Be₄B [P4/nmm] | HSEsol | density of states within about 0.4 eV of the Fermi level 0.075 states/eV per atom
Ti2WC2 [R3m], Mo substituting for W, 25% Mo | HSE06 | density of states within about 0.4 eV of the Fermi level 0.185 states/eV per atom
A15 V₃Al, Sn atom occupying an Al lattice site, 1/8 substitution | HSE06 | density of states within about 0.4 eV of the Fermi level 0.972 states/eV per atom
CsCl-type CaPd [Pm-3m], neutral N interstitial, 32-atom cell | HSE06 | density of states within about 0.4 eV of the Fermi level 0.293 states/eV per atom
Nb2V3Rh [P63/mmc] | HSE06 | density of states within about 0.4 eV of the Fermi level 0.690 states/eV per atom | shear modulus (Hill average) 87.21 GPa | Young's modulus (Hill average) 232.2 GPa | elastic constant C11 340.2 GPa | elastic constant C12 163.3 GPa | elastic constant C13 167.9 GPa
Y₃GeTe₂ [Immm], neutral Y vacancy (site 2 of 2), supercell size: 30 atoms | GGA-PBEsol | density of states within about 0.4 eV of the Fermi level 0.264 states/eV per atom
Ge, S on a lattice site, 1/54 substitution | GGA-PBEsol | density of states within about 0.4 eV of the Fermi level 0.114 states/eV per atom
Sr₂Ag₄SbAs₃ [C222], P atom occupying an As lattice site (8-fold site), 1/9 substitution | HISS | density of states within about 0.4 eV of the Fermi level 0.186 states/eV per atom
HfTi₃Pt₆Ni₆ [Fmm2] | GGA-PBEsol (remark: doubtful: the average over energy may be far from the value at the Fermi level itself, and can even change the other way) | density of states within about 0.4 eV of the Fermi level 0.541 states/eV per atom
CoCu3Al4 [P4/mmm], Zn substituting for Al (next to 6 Al and 8 Cu), 1 in 16 | r²SCAN | density of states within about 0.4 eV of the Fermi level 0.214 states/eV per atom | spin polarisation near the Fermi level -0.92 % | net spin moment of the cell 2.585 μB | largest spin moment on one atom 0.830 μB
NbWTe₄ [P3̄m1], Ta atom occupying a W lattice site, 1/6 substitution | r2SCAN+rVV10 | density of states within about 0.4 eV of the Fermi level 0.543 states/eV per atom
FePd2O6, Co substituting for Pd in a sheet, 1 in 8 | GGA-PBEsol | density of states within about 0.4 eV of the Fermi level 0.399 states/eV per atom | spin polarisation near the Fermi level -94.67 % | net spin moment of the cell 9 μB | largest spin moment on one atom 1.754 μB
Zr₃TiMo₂N₆ [P1̄], neutral Mo-on-Zr antisite (site 2 of 2), supercell size: 36 atoms | GGA-PBEsol | density of states within about 0.4 eV of the Fermi level 0.419 states/eV per atom
MAX-phase Ti₂GaC, Cu atom occupying a Ga lattice site, dopant: Cu, 12.5% | HSE06 | density of states within about 0.4 eV of the Fermi level 0.333 states/eV per atom
TaPt₂ [Immm], neutral Ta vacancy, supercell size: 27 atoms | r2SCAN+SOC | density of states within about 0.4 eV of the Fermi level 0.538 states/eV per atom
Hf₂Ta₂CN₃ [P3̄m1], Nb atom occupying a Ta lattice site, 1/8 substitution | HSE06 | density of states within about 0.4 eV of the Fermi level 0.248 states/eV per atom
Sc₃Hf₂ZrRu₃Ir₃ [Imm2] | GGA-PBEsol | density of states within about 0.4 eV of the Fermi level 0.327 states/eV per atom | shear modulus (Hill average) 91.45 GPa | Young's modulus (Hill average) 237.5 GPa | highest zone-centre vibration of the computed cell 292.2 cm⁻¹ | energy of mixing from ScZrRuIr and ScHfRuIr in the F-43m structure 0.451 meV/atom | Poisson's ratio (Hill average) 0.299
Mg5Hf3 [P4/mmm], In substituting for Mg (site 3 of 3), 1 in 20 | GGA-PBEsol | density of states within about 0.4 eV of the Fermi level 0.651 states/eV per atom
trigonal BaSi₂, neutral C in an interstitial position, supercell size: 27 atoms | TM | density of states within about 0.4 eV of the Fermi level 0.371 states/eV per atom
Ta₈RuAlC₆ [P6̄m2], Sc atom occupying a Ta lattice site (site 2 of 4), dopant: Sc, 3.12% | HSE06 | density of states within about 0.4 eV of the Fermi level 0.269 states/eV per atom
Gd4Sb3 [I-43d], P substituting for Sb, 1 in 12 | r²SCAN | density of states within about 0.4 eV of the Fermi level 0.408 states/eV per atom | spin polarisation near the Fermi level 48.63 % | net spin moment of the cell 124 μB | largest spin moment on one atom 7.504 μB
V8CdIr7 [C2/m], far pair | r²SCAN | density of states within about 0.4 eV of the Fermi level 0.860 states/eV per atom
TiSnS2Se2 [Cm], neutral Se vacancy (site 3 of 3), 36-atom cell | HISS (remark: doubtful: the run may have ended in a false, metastable or unconverged electronic or spin state) | density of states within about 0.4 eV of the Fermi level 0.214 states/eV per atom
Sr₃Ca₂Sb₃ [P6₃/mcm] | MS0 | density of states within about 0.4 eV of the Fermi level 0.275 states/eV per atom